Compound	Symmetry	System	Method	Remark	Result	experiment
Al4PAsSb2	Cm	(010) surface, 6.2 Å film	HSE	doubtful: the step to a band edge, which was taken from another method's bands, may not hold here	calculated minimum direct band gap 0.738 eV	-
CoRuSi4	No. 123	-	LDA	-	density of states within about 0.4 eV of the Fermi energy 0.409 states/eV per atom	-
Ti2Mo2CN	I-4m2	(100) surface, 4.2 Å film	GGA-PBEsol	-	surface energy per unit area 2.09 J m⁻²	-
In6TeSe2S3	Cm	-	LDA	-	calculated VBM–CBM gap 0.17 eV	-
ordered Sn0.5Si0.5C	No. 156	Va_{C}[0] defect (site 1 of 6), 36-atom cell	GGA-PBEsol	-	average outward displacement of the defect's nearest neighbors -0.068 Å; maximum change in position of a host atom 0.146 Å	-
Au2AgSn3	No. 187	-	LAK	-	density of states within about 0.4 eV of the Fermi energy 0.323 states/eV per atom	-
wurtzite ZnSe	P63mc	(10-10) surface, 14.0 Å film	PBE+D3(BJ)	-	ionization energy 5.68 eV	ZnSe (F-43m): ionisation energy 6.7 eV (approximate)
brookite TiO2	Pbca	-	HSE	-	calculated minimum direct band gap 3.831 eV	band gap 3.2 eV (brookite, approximate)